Simulation summary

| compound | case | method | remark | stacking energy relative to AbbA BaC [meV per unit cell] | d_int (distance between the layers' facing atomic planes) [Å] | change in electrostatic potential from the bottom vacuum to the top vacuum [mV] |
|---|---|---|---|---|---|---|
| antiparallel bilayer of CdCl2 on GaSe midway between AbbA BaC and AbbA CbA stacking | anion positions in capital letters, lowest plane first, strained to remove the lattice mismatch | DFT-LDA | not checked against measurements | 12.68 | 3.131 | 50.4 |